Calculated properties

With PBE, we obtain for SnGe4SiN8 in C2/m (+1.2% biaxial strain in the (010) plane) a longest Sn–neighbour distance in the first coordination sphere of 2.131 Å and a strain perpendicular to the (010) plane of -0.490 %.
With PBEsol, we obtain for SnS (tin monosulfide) in Pnma, No. 62 (-0.8% biaxial strain parallel to (010)) a longest Sn–neighbour distance in the first coordination sphere of 2.679 Å and a strain perpendicular to the (010) plane of 0.499 %.
Calculations on Sn4Ni3 in C2/m, No. 12 (+1.5% biaxial strain parallel to (001)) with PBE yield a longest Sn–neighbour distance in the first coordination sphere of 3.016 Å and a strain perpendicular to the (001) plane of -1.276 %.
With PBE, we obtain for Zn2SnCuO4 in C2/m, No. 12 (-0.75% biaxial strain parallel to (001)) a longest Sn–neighbour distance in the first coordination sphere of 2.130 Å and a strain perpendicular to the (001) plane of 0.559 %.
With r2SCAN, we obtain for ZnSn2O3 in C2/m, No. 12 (+1% biaxial strain parallel to (001)) a longest Sn–neighbour distance in the first coordination sphere of 2.214 Å and a strain perpendicular to the (001) plane of -0.130 %.
Calculations on Ni3Cu3Sn2 in Pm (-2% uniaxial strain along [001]) with PBE yield a longest Sn–neighbour distance in the first coordination sphere of 2.776 Å and a ⟨ε_⊥⟩ of 0.653 %.
With PBEsol, we obtain for La2PbSnS6 in P21/c (-2.4% uniaxial strain along [100]) a longest Sn–neighbour distance in the first coordination sphere of 2.793 Å and a ⟨ε_⊥⟩ of 0.811 %.
Calculations on Sn3Ge3Se3TeS2 in Amm2, No. 38 with PBEsol yield a longest Sn–neighbour distance in the first coordination sphere of 3.162 Å.
Calculations on SnSiO4 in Pc, No. 7 (+1% biaxial strain parallel to (001)) with r2SCAN yield a longest Sn–neighbour distance in the first coordination sphere of 2.177 Å and a strain perpendicular to the (001) plane of -0.363 %.
With PBE, we obtain for Si6CSn5 in Cm (-2.4% uniaxial strain along [100]) a longest Sn–neighbour distance in the first coordination sphere of 3.271 Å and a ⟨ε_⊥⟩ of 0.696 %.
Calculations on Sn4S3Se5 in Cm, No. 8 (-1% biaxial strain parallel to (100)) with PBE+D3(BJ) yield a longest Sn–neighbour distance in the first coordination sphere of 2.714 Å and a strain perpendicular to the (100) plane of 0.979 %.
Calculations on SnFe4Ge7 in Amm2, No. 38 with PBEsol yield a longest Sn–neighbour distance in the first coordination sphere of 3.160 Å.
With PBE, we obtain for Sn3AlBa4 in Pmm2, No. 25 a longest Sn–neighbour distance in the first coordination sphere of 2.985 Å.
Calculations on Au4In3Sn in Pmm2 (+1.5% biaxial strain in the (010) plane) with PBE yield a longest Sn–neighbour distance in the first coordination sphere of 3.221 Å.
With PBEsol, we obtain for Sn3Ge3N8 in Pm, No. 6 (-1.5% biaxial strain parallel to (001)) a longest Sn–neighbour distance in the first coordination sphere of 2.110 Å and a strain perpendicular to the (001) plane of 1.110 %.
With PBEsol, we obtain for SnPb4Te5 in C2/m, No. 12 (+0.5% biaxial strain parallel to (100)) a longest Sn–neighbour distance in the first coordination sphere of 3.165 Å and a strain perpendicular to the (100) plane of -0.445 %.